Simulation summary

Task: estimate the DFT (r2SCAN) result for triclinic TaAsO4 (P-1, #2).
Answer: G 44.9 GPa, E-modulus 107 GPa, ν 0.19, volumetric mass density 6.51 g/cm^3, B 55.9 GPa and AU 0.60

Q: What does hybrid DFT (HSE06) give for tetragonal ordered Sn0.25Ge0.25Si0.5 (I-42d, #122)?
A: The calculated band-gap energy is 1.05 eV.